Simulation summary

Task: estimate the r2SCAN+rVV10 result for a Cl atom (bonded to Zr of the surface; accepting 2 H bonds from O) of reacted SOCl2 (split into OS (on O and Zr), HCl (with H from the slab, on Zr) and Cl (on Zr)) on hydroxyl-covered monoclinic ZrO2(-111) with a bridging OH density of 4.5 × 10¹⁴ cm⁻² (surface coverage 0.75 nm⁻²) (remark: other products may be lower).
Answer: bond length Cl-Zr (to the surface) 2.64 Å, shortest hydrogen-bond length from H to its acceptor (accepted from O) 2.48 Å and height above the adsorbate-free surface's top heavy atom 1.0 Å